DFT results

With DFT (r2SCAN), we obtain for a self-trapped electron polaron in Bi₁₄O₁₆(SeO₄)₅ (C2) a polaron self-trapping energy of 1.32 eV, an energy level below the conduction band minimum of 2.88 eV and a lattice deformation energy of 1.56 eV.
With hybrid DFT (HSE06), we obtain for a Cl interstitial in AgBiSCl₂ (Cmcm) a (+/-) transition level above the valence band of 0.86 eV and a (+/-) transition level below the conduction band of 1.10 eV.
With DFT (r2SCAN), we obtain for the (101) face of YPdGa (Pnma) (YPd-terminated, with Y beneath) a surface relaxation Δz of the outer Pd atoms (relative to the slab center, outward positive) of -0.34 Å and a surface relaxation Δz of the outer Y atoms (relative to the slab center, outward positive) of -0.14 Å.
Calculations on the (001) surface of GdAu (Cmcm) (ending in GdAu over GdAu) with DFT (r2SCAN) yield a surface energy γ of 1.18 J/m².
With r2SCAN+rVV10, we obtain for a self-trapped electron polaron in K₂ThSeS₂ (C2/m) a polaron self-trapping energy of 0.09 eV, an energy level below the conduction band minimum of 0.60 eV and a lattice deformation energy of 0.51 eV.
Calculations on Se on As's site in Ca3AsN (Pnma) (in the growth that favours it most) with r2SCAN with HSE06 band edges (remark: further charges may be stable) yield a formation energy with the Fermi level at midgap of -0.06 eV.
With r2SCAN+rVV10, we obtain for Y2N (R-3m) a layer exfoliation energy of 142.9 meV/Å², an E_exf of 508 meV per atom, an interlayer binding energy for an energetically more favourable stacking of 147.5 meV/Å², a monolayer density of states at the Fermi level of 0.66 per eV per atom and a monolayer WF of 3.78 eV.
Calculations on Zn-site Co in ordered ZnGe₀.₅Si₀.₅N₂ (P2₁) (site 2a at 0.08 0 0.37) with r2SCAN with HSE06 band edges yield a (+/0) donor level above the valence band of 1.17 eV, a (+/0) donor level below the conduction band of 2.99 eV, a (0/-) acceptor level above the valence band of 4.03 eV and a (0/-) acceptor level below the conduction band of 0.13 eV.
Calculations on O vacancy in Sr2TiO3F2 (P4/nmm) (site 4f at 0.75 0.25 0.29, in the growth that favours it most) with r2SCAN with HSE06 band edges (remark: further charges may be stable) yield a defect formation energy at the valence band maximum (q = +2) of -4.93 eV, a defect formation energy at the valence band maximum (q = +1) of -2.45 eV and a defect formation energy at the valence band maximum (q = 0) of 0.76 eV.
Calculations on Y-site Zr in YAl₇N₈ (Cm) with r2SCAN with HSE06 band edges (remark: further charges may be stable) yield an unpaired-electron count n_unp at a net charge of +1 of 0.00 and an unpaired-electron count n_unp at a net charge of 0 of 1.
Calculations on Cd on Sc's site in CdSc2Se4 (Fd-3m) with r2SCAN+rVV10 with HSE06 band edges yield a (0/-) acceptor level above the valence band of 0.04 eV and a (0/-) acceptor level below the conduction band of 1.31 eV.
With DD-RSH-CAM, we obtain for a Li interstitial defect in Au₂(SeO₃)₂(SeO₄) (Cmc2₁) (remark: further charges may be stable) a (+/0) donor level above the valence band of 3.01 eV and a (+/0) donor level below the conduction band of 0.97 eV.
Calculations on a Br interstitial in K₈At₅Br₃ (R-3m) (in the growth that favours it most) with r2SCAN+rVV10 with HSE06 band edges yield a formation energy with the Fermi level at midgap of 1.30 eV.
Calculations on vanadium-site Si in V₂O₃(SeO₃)₂ (P2₁/c) (site 4e at 0.04 0.17 0.43) with r2SCAN+rVV10 with HSE06 band edges (remark: further charges may be stable) yield a free-to-bound emission linewidth at room temperature (electron capture in charge state 0) of 0.66 eV.
Calculations on a vacancy on the Ga sublattice in monoclinic monocalcium gallate (site 4e at 0.3 0.1 0.89, in the growth that favours it most) with r2SCAN with HSE06 band edges (remark: further charges may be stable) yield a defect formation energy at the valence band maximum (q = +3) of 0.48 eV, a defect formation energy at the valence band maximum (q = +2) of 2.10 eV, a defect formation energy at the valence band maximum (q = +1) of 3.15 eV, a defect formation energy at the valence band maximum (q = 0) of 5.09 eV, a defect formation energy at the valence band maximum (q = -1) of 6.82 eV and a defect formation energy at the valence band maximum (q = -2) of 9.68 eV.
Calculations on the (101) face of AlV₂O₄ (I4₁/amd) (V-terminated, with Al beneath) with DFT (r2SCAN) yield a vacuum work function of 3.74 eV.
With r2SCAN with HSE06 band edges, we obtain for Bi-site Ho in BiMg₂O₂(PO₄) (Pnma) a zero-phonon line for electron capture in charge state +1 of 4.06 eV, a relaxation energy E_rel (electron capture, initial charge +1) of 1.06 eV, a ⟨ħω⟩ (e⁻ capture, initial q = +1) of 55 meV, a HR factor S, lower limit (e⁻ capture, charge state +1) of 19.5, a classical electron capture barrier for charge state +1 of 2.11 eV and an emission peak energy for radiative electron capture in charge state +1 of 3.00 eV.
Calculations on a Zr-on-Sr antisite defect in Sr₆ZrO₈ (Fm-3m) with DD-RSH-CAM yield a (2+/+) double donor level above the valence band of 5.73 eV, a (2+/+) double donor level below the conduction band of 1.19 eV, a (+/0) donor level above the valence band of 6.19 eV, a (+/0) donor level below the conduction band of 0.73 eV, a (0/-) acceptor level above the valence band of 6.35 eV and a (0/-) acceptor level below the conduction band of 0.57 eV.
Calculations on a self-localized hole in ScAlCO (P6₃mc) with DFT (r2SCAN) (remark: no self-trapped carrier was found) yield a polaron self-trapping energy of 0.00 eV.
Calculations on a S-on-Se antisite defect in Ag₃AuSeS (I2₁3) (in the growth that favours it most) with r2SCAN with HSE06 band edges yield a formation energy with the Fermi level at midgap of -0.01 eV.
Calculations on the (101) surface of ZrVGe (I4/mmm) (ending in V over Zr) with DFT (r2SCAN) yield a vacuum work function of 3.46 eV.
Calculations on a random solid solution of AgGa₀.₅In₀.₅O₂ (R-3m) with DFT (r2SCAN) yield a mean atomic volume of 13.3 Å³/atom.
Calculations on interstitial K in K3P6N11 (P4132) with r2SCAN with HSE06 band edges yield an unpaired-electron count n_unp at a net charge of +1 of 0.00 and an unpaired-electron count n_unp at a net charge of 0 of 1.
With DFT (r2SCAN), we obtain for the (10-11) face of ZnRhF₆ (R-3) (terminated by half a plane of Zn, with F beneath) a surface relaxation Δz of the outer Zn atoms (relative to the slab center, outward positive) of -1.31 Å.
With r2SCAN with HSE06 band edges, we obtain for O-site N in monoclinic distrontium silicate (site 4e at 0.29 0.0 0.57) a free-to-bound emission linewidth at room temperature (electron capture in charge state 0) of 0.76 eV.
Calculations on a H interstitial defect in V₂O₅ (divanadium pentoxide) (Cc) with r2SCAN with HSE06 band edges (remark: further charges may be stable) yield a (+/0) donor level above the valence band of 2.60 eV and a (+/0) donor level below the conduction band of 0.37 eV.
With hybrid DFT (HSE06), we obtain for the (001) face of ordered Hf₀.₇₅Ti₀.₂₅O₂ (I-42m) (terminated by 2 O, with 2 Hf beneath, from the bulk band edges) a conduction band minimum below the vacuum level of 3.69 eV.
Calculations on O vacancy in K2SrP4O12 (I-4) (site 8g at 0.19 0.75 0.34, in the growth that favours it most) with r2SCAN with HSE06 band edges (remark: further charges may be stable) yield a formation energy with the Fermi level at midgap of 1.11 eV.
Calculations on a self-trapped electron polaron in PtGeSe (Pca2₁) with DFT (r2SCAN) (remark: no self-trapped carrier was found) yield a polaron self-trapping energy of 0.00 eV.
With hybrid DFT (HSE06), we obtain for Mg on Cu's site in Cu2O (Pn-3m) (remark: shallow levels aren't counted) a highest charge state in which the defect is stable of 1 e.
With r2SCAN with HSE06 band edges, we obtain for C on O's site in wolframite-type MgWO4 (P2/c) (site 4g at 0.28 0.39 0.06, in the growth that favours it most) (remark: further charges may be stable) a formation energy with the Fermi level at midgap of 3.75 eV.
With DFT (r2SCAN), we obtain for the (100) face of La₅Pt₂O₁₂ (C2/m) (terminated by 2 La, with 2 O beneath) a surface relaxation Δz of the outer La atoms (relative to the slab center, outward positive) of -0.26 Å.